DFT results

Task: estimate the PBEsol result for FeCo2Pd (space group P4/mmm, no. 123) (on the lattice of FeCo2Ni).
Answer: Drude ħω_p (c-axis component) 6.542 eV, directionally averaged resistivity–mean free path product 6.412 10⁻¹⁶ Ω m², in-plane ρ0 × λ (⊥ c) 6.382 10⁻¹⁶ Ω m² and c-axis resistivity–mean free path product 6.474 10⁻¹⁶ Ω m²

Task: estimate the PBEsol result for Ta2WCN2 (space group P-6m2, no. 187) (remark: doubtful).
Answer: Drude ħω_p (c-axis component) 0.817 eV

Task: estimate the PBEsol result for MnPt (space group P4/mmm) (remark: not the ground state).
Answer: Drude ħω_p (c-axis component) 7.113 eV, directionally averaged resistivity–mean free path product 9.482 10⁻¹⁶ Ω m², in-plane ρ0 × λ (⊥ c) 12.16 10⁻¹⁶ Ω m² and c-axis resistivity–mean free path product 6.581 10⁻¹⁶ Ω m²

Q: What does PBE give for CrNbCN (space group R3m, no. 160)?
A: The Drude ħω_p (c-axis component) is 3.129 eV, the directionally averaged resistivity–mean free path product is 14.99 10⁻¹⁶ Ω m², the in-plane ρ0 × λ (⊥ c) is 12.56 10⁻¹⁶ Ω m² and the c-axis resistivity–mean free path product is 24.45 10⁻¹⁶ Ω m².

Q: What does PBEsol give for CoAgCu2 (space group R-3m, no. 166)?
A: The Drude ħω_p (c-axis component) is 6.285 eV, the directionally averaged resistivity–mean free path product is 8.313 10⁻¹⁶ Ω m², the in-plane ρ0 × λ (⊥ c) is 7.673 10⁻¹⁶ Ω m² and the c-axis resistivity–mean free path product is 9.974 10⁻¹⁶ Ω m².

Q: What does PBEsol give for FePtNi2 (space group R-3m)?
A: The Drude ħω_p (c-axis component) is 4.857 eV, the directionally averaged resistivity–mean free path product is 6.384 10⁻¹⁶ Ω m², the in-plane ρ0 × λ (⊥ c) is 5.358 10⁻¹⁶ Ω m² and the c-axis resistivity–mean free path product is 10.34 10⁻¹⁶ Ω m².

Task: estimate the PBEsol result for TiCuPtAl (space group P4mm, no. 99) (remark: doubtful).
Answer: Drude ħω_p (c-axis component) 4.636 eV and c-axis resistivity–mean free path product 12.19 10⁻¹⁶ Ω m²

Task: estimate the PBEsol result for PdCoNi2 (space group P-6m2, no. 187).
Answer: Drude ħω_p (c-axis component) 5.155 eV, directionally averaged resistivity–mean free path product 6.093 10⁻¹⁶ Ω m², in-plane ρ0 × λ (⊥ c) 5.110 10⁻¹⁶ Ω m² and c-axis resistivity–mean free path product 9.906 10⁻¹⁶ Ω m²

Q: What does PBEsol give for IrCo2Ni (space group P-6m2, no. 187)?
A: The Drude ħω_p (c-axis component) is 4.551 eV, the directionally averaged resistivity–mean free path product is 6.518 10⁻¹⁶ Ω m², the in-plane ρ0 × λ (⊥ c) is 6.085 10⁻¹⁶ Ω m² and the c-axis resistivity–mean free path product is 7.598 10⁻¹⁶ Ω m².

Q: What does PBEsol give for NiPd (space group P-6m2, no. 187)?
A: The Drude ħω_p (c-axis component) is 6.059 eV, the directionally averaged resistivity–mean free path product is 5.316 10⁻¹⁶ Ω m², the in-plane ρ0 × λ (⊥ c) is 5.708 10⁻¹⁶ Ω m², the c-axis resistivity–mean free path product is 4.674 10⁻¹⁶ Ω m², the Poisson's ratio from the Hill-averaged bulk and shear moduli is 0.358 and the polycrystalline P-wave velocity is 5.210 km/s.

Q: What does PBE give for PdCo (space group P-6m2, no. 187)?
A: The Drude ħω_p (c-axis component) is 5.867 eV, the directionally averaged resistivity–mean free path product is 7.111 10⁻¹⁶ Ω m², the in-plane ρ0 × λ (⊥ c) is 6.723 10⁻¹⁶ Ω m² and the c-axis resistivity–mean free path product is 8.039 10⁻¹⁶ Ω m².

Q: What does PBEsol give for NiPt (space group P-3m1, no. 164)?
A: The Drude ħω_p (c-axis component) is 5.756 eV, the directionally averaged resistivity–mean free path product is 5.322 10⁻¹⁶ Ω m², the in-plane ρ0 × λ (⊥ c) is 5.184 10⁻¹⁶ Ω m² and the c-axis resistivity–mean free path product is 5.622 10⁻¹⁶ Ω m².

Q: What does PBE give for AlB2-type chromium diboride (space group P6/mmm, no. 191) (at 8 GPa)?
A: The Drude ħω_p (c-axis component) is 6.238 eV, the directionally averaged resistivity–mean free path product is 6.847 10⁻¹⁶ Ω m², the in-plane ρ0 × λ (⊥ c) is 7.581 10⁻¹⁶ Ω m² and the c-axis resistivity–mean free path product is 5.737 10⁻¹⁶ Ω m².

Q: What does PBE give for CoPdCu (space group P3m1, no. 156)?
A: The Drude ħω_p (c-axis component) is 5.577 eV, the directionally averaged resistivity–mean free path product is 7.420 10⁻¹⁶ Ω m², the in-plane ρ0 × λ (⊥ c) is 6.774 10⁻¹⁶ Ω m² and the c-axis resistivity–mean free path product is 9.168 10⁻¹⁶ Ω m².

Q: What does PBE give for TiCoNiAl (space group P4mm, no. 99)?
A: The Drude ħω_p (c-axis component) is 3.688 eV, the directionally averaged resistivity–mean free path product is 11.43 10⁻¹⁶ Ω m², the in-plane ρ0 × λ (⊥ c) is 11.40 10⁻¹⁶ Ω m² and the c-axis resistivity–mean free path product is 11.49 10⁻¹⁶ Ω m².

Task: estimate the PBE result for CoAg (space group P-3m1, no. 164).
Answer: Drude ħω_p (c-axis component) 5.705 eV, directionally averaged resistivity–mean free path product 9.585 10⁻¹⁶ Ω m², in-plane ρ0 × λ (⊥ c) 8.456 10⁻¹⁶ Ω m² and c-axis resistivity–mean free path product 13.07 10⁻¹⁶ Ω m²

Task: estimate the PBEsol result for MnFePtNi (space group P3m1, no. 156) (remark: doubtful).
Answer: Drude ħω_p (c-axis component) 3.557 eV, directionally averaged resistivity–mean free path product 7.346 10⁻¹⁶ Ω m², in-plane ρ0 × λ (⊥ c) 5.984 10⁻¹⁶ Ω m² and c-axis resistivity–mean free path product 13.49 10⁻¹⁶ Ω m²

Q: What does PBE give for PdFeCo (space group I4mm, no. 107)?
A: The Drude ħω_p (c-axis component) is 5.314 eV, the directionally averaged resistivity–mean free path product is 9.899 10⁻¹⁶ Ω m², the in-plane ρ0 × λ (⊥ c) is 9.405 10⁻¹⁶ Ω m² and the c-axis resistivity–mean free path product is 11.06 10⁻¹⁶ Ω m².

Task: estimate the PBEsol result for RuCoIr (space group I4mm).
Answer: Drude ħω_p (c-axis component) 6.301 eV, directionally averaged resistivity–mean free path product 4.585 10⁻¹⁶ Ω m², in-plane ρ0 × λ (⊥ c) 4.033 10⁻¹⁶ Ω m² and c-axis resistivity–mean free path product 6.314 10⁻¹⁶ Ω m²

Q: What does PBE give for TiNbRuCo (space group P4mm)?
A: The Drude ħω_p (c-axis component) is 3.772 eV, the directionally averaged resistivity–mean free path product is 12.14 10⁻¹⁶ Ω m², the in-plane ρ0 × λ (⊥ c) is 11.34 10⁻¹⁶ Ω m² and the c-axis resistivity–mean free path product is 14.13 10⁻¹⁶ Ω m².

Q: What does PBEsol give for CoPt2Cu (space group R3m, no. 160)?
A: The Drude ħω_p (c-axis component) is 4.893 eV, the directionally averaged resistivity–mean free path product is 7.121 10⁻¹⁶ Ω m², the in-plane ρ0 × λ (⊥ c) is 5.825 10⁻¹⁶ Ω m² and the c-axis resistivity–mean free path product is 12.84 10⁻¹⁶ Ω m².

Q: What does PBE give for Co3Pd (space group P-6m2) (on the lattice of Co3Cu)?
A: The Drude ħω_p (c-axis component) is 5.308 eV, the directionally averaged resistivity–mean free path product is 6.881 10⁻¹⁶ Ω m², the in-plane ρ0 × λ (⊥ c) is 6.069 10⁻¹⁶ Ω m² and the c-axis resistivity–mean free path product is 9.392 10⁻¹⁶ Ω m².

Task: estimate the PBEsol result for RhCo (space group P3m1, no. 156).
Answer: Drude ħω_p (c-axis component) 4.358 eV, directionally averaged resistivity–mean free path product 6.189 10⁻¹⁶ Ω m², in-plane ρ0 × λ (⊥ c) 5.254 10⁻¹⁶ Ω m² and c-axis resistivity–mean free path product 9.604 10⁻¹⁶ Ω m²

Task: estimate the PBE result for Mn2CoPd (space group P-6m2, no. 187) (remark: not the ground state).
Answer: Drude ħω_p (c-axis component) 4.359 eV, directionally averaged resistivity–mean free path product 10.98 10⁻¹⁶ Ω m², in-plane ρ0 × λ (⊥ c) 10.47 10⁻¹⁶ Ω m² and c-axis resistivity–mean free path product 12.19 10⁻¹⁶ Ω m²